1. Pb₁₀TeSSe₈ (P1̄): PET-OMAD-S (machine-learned potential) Voigt–Reuss–Hill shear modulus 21.48 GPa, isotropic Young's modulus in the Voigt–Reuss–Hill (VRH) scheme 55.95 GPa, maximum phonon frequency at Γ (simulation cell) 157.5 cm⁻¹, Pb₅SSe₄–Pb₅TeSe₄ mixing energy (C2/m endmembers as reference) 2.968 meV atom⁻¹, polycrystalline Poisson's ratio ν (Hill average) 0.303, aggregate compressional wave velocity V_P 3.023 km/s
2. Pd₂Al(001) slab (Pnma), 11.7 Å slab: r2SCAN meta-GGA near-Fermi-level density of states (DOS, window half-width ≈ 0.2 eV) 0.395 states/eV per atom